Computed values

PbLa₂S₄ (I4̄2d) by AMSET without the carriers' screening of phonons (r2SCAN's bands fitted to HSE06's, with spin-orbit coupling) → fraction of hole scattering due to polar phonons in the pure crystal at 900 K 97 %, AMSET p-type PF_best/PF_worst at 900 K and the optimal doping for the best axis 13.5, peak thermoelectric power factor (PF) for holes along the most favorable axis calculated with AMSET at 900 K 10.8 μW/(cm K²), AMSET electrical conductivity at 900 K for a hole concentration of 10¹⁹ cm⁻³ 3 S/cm, AMSET-calculated mobility at 900 K for a hole concentration of 10¹⁹ cm⁻³ 2 cm² V⁻¹ s⁻¹
Bi₂SeS₂ (R3̄m) by AMSET without the carriers' screening of phonons (r2SCAN's bands fitted to HSE06's, with spin-orbit coupling) → polar optical phonon (POP) fraction of intrinsic electron scattering at 300 K 98 %, ratio of the maximum n-type power factor along the best axis to the worst-axis power factor at the same carrier concentration (AMSET, 300 K) 8.7, maximum n-type power factor along the best axis at 300 K (AMSET) 4.5 μW/(cm K²), electrical conductivity σ calculated with AMSET for 10¹⁹ cm⁻³ electron doping at 300 K 230 S/cm, AMSET carrier mobility at an n-type doping level of 10¹⁹ cm⁻³ and T = 300 K 143 cm² V⁻¹ s⁻¹
AlSb₃O₆ (Cmc2₁), (010)-oriented surface by r²SCAN → surface energy 0.10 J/m²
CuV2O6 (P-1) by r2SCAN+U → calculated lowest direct bandgap 2.35 eV